Computed values

RbAgTiF6 (P312) was studied in PBEsol, where its volume equals 19 Å³ per atom.